First-principles data

When the initial uptake of bis(ethylcyclopentadienyl)ruthenium with no inhibitor on pristine Cu(111) against a methylated amorphous SiO2 model of SiOCH bearing 2.8 Si-CH3 and 1.4 OH groups per nm² (p_precursor = 10 Pa) is calculated with transition-state theory on optB88-vdW//r2SCAN+rVV10 (no better than guessing on published processes) (remark: r2SCAN+rVV10 missed its lab check on sticking probabilities; first steps on ideal surfaces, not a film's selectivity; one patch of a glass that a learned potential made; the limits are for a further step that takes 1 s or no time; the slab may have a lower form; this approach missed its lab check on selectivity; uptake on Cu(111) may be too high; uptake on SiOCH may be too high), the minimum log10 ratio of the uptake rate on Cu(111) to that on SiOCH at 150 °C is 9.4, the minimum log10 ratio of the uptake rate on Cu(111) to that on SiOCH at 250 °C is 9.8, the minimum log10 ratio of the uptake rate on Cu(111) to that on SiOCH at 350 °C is 7.6, the upper bound of log_10(r_Cu(111)/r_SiOCH), r = uptake rate, at 150 °C is 18.1, the upper bound of log_10(r_Cu(111)/r_SiOCH), r = uptake rate, at 250 °C is 13.2 and the upper bound of log_10(r_Cu(111)/r_SiOCH), r = uptake rate, at 350 °C is 10.4.